Computed values

HfMnAu6 [C2/m] by PBEsol (remark: without LO-TO splitting) → highest zone-center phonon frequency 166 cm⁻¹